Simulation summary

Ti3CN2 (C2/m), neutral Ti vacancy (site 3 of 4), 36-atom cell by GGA-PBEsol -> N(E) within ~0.4 eV of EF 0.286 states/eV per atom
HfN3TiZr (P3m1), Sc-on-Zr substitution, 25% Sc substitution by GGA-PBEsol -> N(E) within ~0.4 eV of EF 0.331 states/eV per atom